Formula	Symmetry	Theory	Result
orthorhombic HfSBr$_2$	Immm	r2SCAN+rVV10	energy separation between the highest and second-highest valence bands at the VBM k-point 1.05 eV; smallest vertical gap to the next band up among states near the conduction band edge 0.87 eV; smallest energy separation to the next band among states near the valence band maximum 0.63 eV; average in-plane electron effective mass 0.58 m0
rhombohedral ScAl(BO$_3$)$_2$	R$\bar{3}$	HSE06 hybrid DFT	computed band gap 6.44 eV
tetragonal LuNi$_2$Si$_2$	I4/mmm	r2SCAN meta-GGA	root-mean-square band velocity at E$_F$ 4.82 10⁵ m/s
orthorhombic K$_2$PtSe$_2$	Immm	r2SCAN+rVV10	density 5.43 g/cc; formation energy ΔE$_{cp}$ relative to the most competing phases -98 meV atom⁻¹; E$_{coh}$ per atom 3.74 eV atom⁻¹